PET-OMAD-S (machine-learned potential) run on rhombohedral Mg2Al3InSe8 in R-3m finished: K_0 = 62 GPa
HSE run on tetragonal Mg4RhAu in P4/mmm finished: K_0 = 68 GPa
MACE-MPA-0 (machine-learned potential) run on tetragonal Li2GaAlO4 in I-4 finished: K_0 = 88 GPa
MACE-MPA-0 (machine-learned potential) run on Cu2AuAsSe4 in I-42m finished: K_0 = 52 GPa